Sr2YS3 (strontium yttrium sulfide) [No. 164] by r2SCAN → mean Bader charge (Sr) 1.46 e, mean Bader charge (Y) 1.84 e, mean Bader charge (S) -1.59 e
Cs6Au4H [P4/mnc] by r2SCAN → mean Bader charge (Cs) 0.71 e, mean Bader charge (Au) -0.87 e, mean Bader charge (H) -0.73 e